Computed values

We ran r²SCAN on La on Hf's site next to Y on Hf's site in monoclinic HfO2 (space group P21/c) and found that its binding energy of the complex (La_Hf′ + Y_Hf′ -> (La_Hf-Y_Hf)′′, positive if bound) is -0.15 eV.